Q: What does MACE-MPA-0 (machine-learned potential) give for Si$_6$SnC$_2$Ge$_3$ (Fmm2)?
A: The polycrystalline shear wave velocity is 2.314 km s⁻¹ and the θ$_D$ from elastic constants is 293.2 K.

Q: What does GGA-PBEsol give for MgSiPAs (I2$_1$2$_1$2$_1$)?
A: The polycrystalline shear wave velocity is 3.134 km s⁻¹ and the θ$_D$ from elastic constants is 372.6 K.

Task: estimate the PET-MAD-S 1.6 (machine-learned potential) result for MgTaPt$_6$ (Cmmm).
Answer: polycrystalline shear wave velocity 2.220 km s⁻¹ and θ$_D$ from elastic constants 295.9 K

Q: What does EAM (force field) give for Ag3PdNi (P2/m)?
A: The polycrystalline shear wave velocity is 1.937 km s⁻¹ and the θ$_D$ from elastic constants is 260.3 K.

Q: What does PET-MAD-S 1.6+D3(BJ) (machine-learned potential) give for I$_4$BrF$_3$ (Imm2)?
A: The polycrystalline shear wave velocity is 1.056 km s⁻¹ and the θ$_D$ from elastic constants is 111.9 K.

Task: estimate the GGA-PBEsol result for Pt4Pd3Au5 (Cm).
Answer: polycrystalline shear wave velocity 1.669 km s⁻¹ and θ$_D$ from elastic constants 224.6 K

Task: estimate the GGA-PBEsol result for AgInGeTe$_3$S (P1).
Answer: polycrystalline shear wave velocity 1.545 km s⁻¹ and θ$_D$ from elastic constants 164.2 K

Task: estimate the MACE-MPA-0 (machine-learned potential) result for Ti$_3$MoW$_2$Ge$_2$Si (Amm2).
Answer: polycrystalline shear wave velocity 3.119 km s⁻¹ and θ$_D$ from elastic constants 415.6 K